Simulation summary

r2SCAN run on ordered Mg0.25Zn0.75Se (No. 215), Cd(Mg) center, ordered alloy finished: distance from the Cd atom to its nearest neighbour, Se (charge 0) = 2.63 Å, displacement of the Cd atom from the lattice site (charge 0) = 0.00 Å